Formula	Theory	Remark	Distance to the nearest Te atom (at its lowest site) [Å]	Height above the clean surface's outermost atom (at its lowest site) [Å]	Bader charge (at its lowest site) [e]	Magnitude of its Hirshfeld spin moment (at its lowest site) [μB]
single Sn adatom on monolayer MoTe2	r2SCAN+rVV10	functionals disagree on its spin	2.83	2.74	0.14	1.36